Calculated properties

compound; symmetry; system; functional; result
(100) orthorhombic TaNi₃ surface; -; thickness t = 8.5 Å; DFT-LDA; work function 5.11 eV
CuO; P42/mmc; (101) surface, 7.7 Å film; DFT (PBE); "mean distance to the nearest neighbour 1.880 Å; distance between the film's outermost nuclei 6.203 Å; shortest distance between two atoms 1.842 Å"